First-principles data

| crystal | space group | case | functional | remark | result |
|---|---|---|---|---|---|
| K4SiO4 | P21/c, no. 14 | - | r2SCAN+rVV10 | - | calculated band gap 3.7 eV |
| MnNi2Ge | I4/mmm, no. 139 | - | DFT-r2SCAN | - | largest atomic moment 3.66 μB; magnetisation 1.17 T; size of the spin polarisation at Fermi level 6 %; lead of parallel spins over the best other order 54 meV per magnetic atom |
| CuBiP2S6 | R-3, no. 148 | - | r2SCAN+rVV10 | - | net magnetic moment 0.0 μB/atom |
| Zr2NiCu | P21/m | - | DFT-r2SCAN | - | net magnetic moment 0.0 μB/atom |
| ZnY2O4 | Fd-3m, no. 227 | - | DFT-HSE06 | - | calculated band gap 4.2 eV |
| MgCaGeO4 | Pnma, no. 62 | - | r2SCAN+U | - | volume 13 Å³/atom |
| Mg2K2Si2O7 | P-31m, no. 162 | - | DFT-r2SCAN | - | bulk modulus 122 GPa |
| Zn16TiGe15As8P24 | P1, no. 1 | (1-21) surface plane | DFT-r2SCAN | may be polar | surface energy 0.9 J/m2 |
| AlIn4AgSe8 | P2, no. 3 | - | r2SCAN+rVV10 | - | density 5.29 g/cm³; energy above competing phases 10 meV/atom; cohesive energy 3.46 eV/atom |
| HfZnN2 | R-3m, no. 166 | no spin | DFT-r2SCAN | - | volume 11 Å³/atom |
| Pd3Sc5 | P63/mcm, no. 193 | (0001) surface plane | DFT-r2SCAN | - | surface energy 1.2 J/m2 |
| Al4SrO7 | C2/c, no. 15 | - | r2SCAN+rVV10 | - | mean electron effective mass 0.44 m_e |
| Dy3P2 | P-3m1 | - | rev-vdW-DF2 | - | density 7.26 g/cm³; energy above competing phases 49 meV/atom; states at Fermi level 0.36 per eV per atom |
| pyrochlore Sn2Er2O7 | - | - | r2SCAN+rVV10 | 4f moments left out | net magnetic moment 0.0 μB/atom |
| Ga3Pt8La3 | Pnnm, no. 58 | (210) surface plane | r2SCAN+rVV10 | - | surface energy 1.5 J/m2 |
| Ag2SrSe2 | P-3m1, no. 164 | (10-13) surface plane | DFT-r2SCAN | - | surface energy 0.4 J/m2 |
| Ta5As4 | I4/m | (120) surface | DFT-r2SCAN | - | work function 3.9 eV |
| Ag2ZrSi2 | I4/mmm, no. 139 | (001) surface plane | DFT-r2SCAN | - | surface energy 1.0 J/m2 |
| Nb3Te4 | P63/m | - | DFT (LDA) | - | formation energy -0.5 eV/atom |
| BiCsSiS4 | P21/c, no. 14 | - | r2SCAN+rVV10 | - | calculated band gap 2.7 eV |
| LuNiGa | Pnma | (101) surface | the study of adsorption in HSE06+D4 (starting from r2SCAN's structures) | - | adsorption energy of O by HSE06+D4 -2.00 eV; adsorption energy of N by HSE06+D4 -1.49 eV; adsorption energy of N less that of O by HSE06+D4 0.51 eV |
| MgZn4Se5 | P3m1 | - | DFT-r2SCAN | - | bulk modulus 61 GPa |
| Ti2ZrN | Cmmm, no. 65 | (100) surface plane | DFT-r2SCAN | - | adsorption energy of F by r2SCAN -2.965 eV |
| ErCo3Ni2 | P6/mmm | - | DFT-r2SCAN | - | formation energy -0.2 eV/atom |